{"formula": "monoclinic HfO2", "case": "Y on the Hf site next to Y on the Hf site, charge -1, spin 1/2, about C1 symmetry, nucleus: Hf with 7 O at 2.04 to 2.26 Å, 3.89 Å from the atom with the most spin", "xc": "PBEsol on HSE06 geometries", "remark": "a lower, rearranged state exists", "spin-up minus spin-down electron count in the atom's Voronoi cell [electrons]": -0.001}
{"formula": "initially bare α-Al2O3(1-102), after replacing 6.6 O per nm² by S", "case": "1.22 nm² cell", "xc": "r2SCAN+rVV10", "remark": "a rebuilt layer, which a real surface needn't reach", "mean Bader charge of lifted surface Al bonded to 3 S from the added atoms, before modification [e]": 2.58, "average Bader charge after modification on lifted surface Al bonded to 3 added S [e]": 2.43, "d_avg of uncleaved aluminum–oxygen back bonds before the surface is modified (surface Al subsequently raised and coordinated by 3 added S) [Å]": 1.986, "average post-modification Al–O bond distance over the unbroken backbonds of lifted surface Al coordinated to 3 added S [Å]": 1.918}
{"formula": "an O vacancy near the interface of amorphous ZrO2 on amorphous Al2O3", "case": "0.6 Å into the amorphous ZrO2 from interface 1, at a site bonded to 3 Zr, Fermi level at the VBM of amorphous ZrO2, against O2 molecules", "xc": "r²SCAN", "remark": "one site in one model; not checked against measurements", "E_f (q = 0) [eV]": 5.92}
{"formula": "an extra Mo atom in hydrogenated amorphous carbon (a-C:H) with 36% H", "case": "charge 0, mean over cells", "xc": "r2SCAN+rVV10 on r2SCAN geometries", "remark": "not checked against measurements; the glass is a bond-switching model; an electronic state is unsure; may be too low, as a lower state was found", "activation barrier for moving 10 Å from the ground-state site [eV]": 3.82}
{"formula": "elementary step Mo(NH3)(CO)6* → Mo(CO)6* + NH3* on the Mo/N termination of β-Mo2N(001)", "xc": "harmonic transition-state theory on rev-vdW-DF2", "remark": "this method missed its lab check on barriers; only an estimate, as no saddle converged", "lg(k_fwd/s⁻¹) at 200 °C": 9.0, "lg(k_fwd/s⁻¹) at 300 °C": 10.1, "lg(k_fwd/s⁻¹) at 400 °C": 10.9}
{"formula": "copper at the coincidence-lattice interface between Ir(111) and the N-terminated (000-1) face of wurtzite-structure AlN", "case": "one solute atom per 0.77 nm², matched at 4:3 surface cells, rotated by 30°, AlN strained by 1% and 1%", "xc": "r²SCAN", "remark": "not checked against measurements; an idealized interface, with no sites tried inside the AlN; the fracture surfaces are metastable; includes a transfer of charge that parted faces wouldn't have", "surface segregation energy, substitutional solute in bulk Ir to the AlN fracture surface, negative if bound [eV]": -0.41}
{"formula": "amorphous HfO2/amorphous Al2O3 heterostructure", "case": "O atom (bonded to 2 Al at 1.70 to 1.76 Å with an angle of 145°; 4.4 Å from the defect's centre; 5.5 Å into the amorphous Al2O3 from the other interface) at an O vacancy (charge 0; 4.2 Å into the amorphous Al2O3 from the interface) in a stack", "xc": "HSE06 ΔSCF", "remark": "atoms' shifts narrowly missed their lab check; one small model of the interface; not converged with the cell's size", "E_B(O 1s, with defect) − E_B(O 1s, same atom without defect) [eV]": 0.15}
{"formula": "wurtzite ZnO", "sg": "P63mc", "case": "Pt on the Zn site, charge -1, 1 unpaired electron, Pt relaxed off the site, no free-carrier scattering, averaged over directions", "xc": "HSE06 (partly with r2SCAN force constants) + T-matrix and Boltzmann transport", "remark": "the same calculation in r2SCAN missed its lab check on dopants that give free carriers; the defect's scattering is probably a little low; leaves out scattering by the defect's spin or reorientation", "phononic thermal conductivity at room temperature with 1 × 10¹⁷ defects per cubic centimeter [W m⁻¹ K⁻¹]": 54.0, "lattice component of the thermal conductivity at room temperature with 1 × 10¹⁸ defects per cm³ [W m⁻¹ K⁻¹]": 52.6, "lattice thermal conductivity κ_l (300 K, 1e19 defects/cm³) [W m⁻¹ K⁻¹]": 43.8, "lattice heat conductivity for 1 × 10²⁰ defects per cubic centimetre at room temperature [W m⁻¹ K⁻¹]": 23.4, "phonon thermal conductivity at room temperature and a defect density of 1 × 10²¹ cm⁻³ [W m⁻¹ K⁻¹]": 7.88}
{"formula": "bare InAs film surface, (110) orientation", "case": "reaction TiCl4 → TiCl3* + Cl* (dissociative adsorption), 1.57 nm² cell", "xc": "transition-state theory on r2SCAN+rVV10", "remark": "this method missed its lab check on barriers", "base-10 logarithm of the rate constant (s⁻¹) at 100 °C, with the adsorbed state as the initial state": 9.5, "base-10 logarithm of the rate constant (s⁻¹) at 200 °C, with the adsorbed state as the initial state": 10.2, "base-10 logarithm of the rate constant (s⁻¹) at 300 °C, with the adsorbed state as the initial state": 10.6, "base-10 logarithm of the rate constant (s⁻¹) at 400 °C, with the adsorbed state as the initial state": 10.9}
{"formula": "reaction Ru(acac)2(CO)2* → Ru(acac)(CO)2* + acac* on Ru(10-15) precovered with 5.9 Si per nm²", "case": "1.69 nm² cell, acac: acetylacetonate", "xc": "RPBE//rev-vdW-DF2", "remark": "the clean surface was searched harder than the layer; DFT didn't follow the whole path; the clean surface's value is doubtful; it binds differently on the clean surface", "ΔE_a,app (covered − clean), with gas-phase reference states [eV]": 1.29}
{"formula": "pristine palladium (111) substrate", "case": "W atom (in C5O5W; bonded to 5 C, and to 2 Pd of the surface) of reacted W(CO)6 (split into C5O5W (on Pd) and CO (on Pd)), coverage 0.95 per nm²", "xc": "RPBE ΔSCF on r2SCAN+rVV10 geometries", "remark": "its lab check passed, but had no case like this; its calibration, in a metal, may not carry over; other products may be lower; less sure for a transition metal in a compound", "W 4f7/2 core-level binding energy (CLBE, Fermi-level reference, aligned to one measured peak) [eV]": 31.06}
{"formula": "c-Si", "case": "Sn substitutional next to a Li interstitial, charge +1, C2v symmetry, atom: the defect's Li, with 9 Si and 1 Sn as neighbours", "xc": "PBEsol at r2SCAN's lattice", "Einstein frequency along the stiffest axis (all other atoms fixed, 64-site supercell, single k-point) [cm-1]": 398}
{"formula": "alpha-quartz SiO2", "case": "C on the Si site next to S on the O site, charge +1, spin 1/2, about C1 symmetry, nucleus: O with 2 Si at 1.61 Å, 3.17 Å from the atom with the most spin", "xc": "PBEsol on HSE06 geometries", "isotropic hyperfine interaction with the oxygen-17 nucleus [MHz]": -8.02, "¹⁷O anisotropic HFCC A_aniso (A∥ = A_iso + 2A_aniso) [MHz]": -3.04, "¹⁷O NQCC [MHz]": -5.02, "spin-up minus spin-down electron count in the atom's Voronoi cell [electrons]": 0.024}
{"formula": "amorphous oxide with a metal composition of In:Ga:Zn = 3:1:1", "case": "Zn atom (bonded to 3 O at 1.89 to 1.96 Å), defect-free, quenched sample 8", "xc": "LAK on r2SCAN geometries", "remark": "such values missed their lab check; a learned potential made the glass", "C_Q(⁶⁷Zn) [MHz]": 49.9}
{"formula": "bare silver (111) facet", "case": "etch step CHF3(g) → CHF2 (on 1 Ag) + F (on 3 Ag) (CHF3 breaking its C-F bond), 1.15 nm² cell", "xc": "RPBE//r2SCAN+rVV10", "remark": "not checked against measurements", "adsorption energy of the reactant in the initial state, negative when bound [eV]": 0.16, "energy of reaction, separated reactants to product [eV]": 1.66}
{"formula": "tetragonal polymorph of HfO2 (P42/nmc) with 12.5% of its cations replaced by Y, one cation plane normal to the polar phase's b axis being filled before the adjacent one is started, and 3.12% of its O sites left vacant to balance the charge", "case": "stress-free, Hf28Y4O62 cell", "xc": "r2SCAN+rVV10", "remark": "the tetragonal cell is distorted, and is tetragonal only on average", "density ρ [g cm⁻³]": 9.832, "effective polar phonon frequency ω_eff [cm-1]": 267}